Calculated properties

[GGA-PBE] Mn4Se3Te in Pmm2, -2.4% uniaxial strain along [100]: maximum distance from Mn to its first-shell neighbors = 3.257 Å, mean ε_trans = 0.713 %
[GGA-PBE] MnNbP in Pnma: maximum distance from Mn to its first-shell neighbors = 2.914 Å
[GGA-PBE] NiCo8Fe2Mn in Cmm2, -1.2% biaxial strain in the (001) plane: maximum distance from Mn to its first-shell neighbors = 2.576 Å, out-of-plane strain ε⊥ for the (001) orientation = 1.452 %
[GGA-PBE] NiPdCoMn in Pmmm, -1% biaxial strain in the (100) plane: maximum distance from Mn to its first-shell neighbors = 2.621 Å, out-of-plane strain ε⊥ for the (100) orientation = 1.316 %
[GGA-PBEsol] Ni2FeMn in Cmmm, +2.4% biaxial strain in the (100) plane: maximum distance from Mn to its first-shell neighbors = 2.531 Å, out-of-plane strain ε⊥ for the (100) orientation = -1.238 %
[LDA] MnVO4 in Cmcm, +3% uniaxial strain along [100]: maximum distance from Mn to its first-shell neighbors = 1.914 Å, mean ε_trans = -1.307 %
[GGA-PBEsol] Fe3Mn2 in Fmmm, +1.2% uniaxial strain along [010]: maximum distance from Mn to its first-shell neighbors = 2.421 Å, mean ε_trans = -0.342 %
[GGA-PBEsol] Mn2CoNi in Pmmm, -1% biaxial strain in the (001) plane: maximum distance from Mn to its first-shell neighbors = 2.509 Å, out-of-plane strain ε⊥ for the (001) orientation = 0.602 %
[LDA] Ni2MnGe2 in Cmcm (remark: doubtful): maximum distance from Mn to its first-shell neighbors = 2.668 Å
[GGA-PBE] Fe2Mn in Cmmm, +0.5% biaxial strain in the (001) plane: maximum distance from Mn to its first-shell neighbors = 2.856 Å, out-of-plane strain ε⊥ for the (001) orientation = -0.355 %
[GGA-PBE] BiMn2VO7 in Cm, -2% biaxial strain in the (001) plane: maximum distance from Mn to its first-shell neighbors = 2.196 Å, out-of-plane strain ε⊥ for the (001) orientation = 1.488 %
[GGA-PBEsol] Ni7Fe3Mn2 in Fmmm: maximum distance from Mn to its first-shell neighbors = 2.552 Å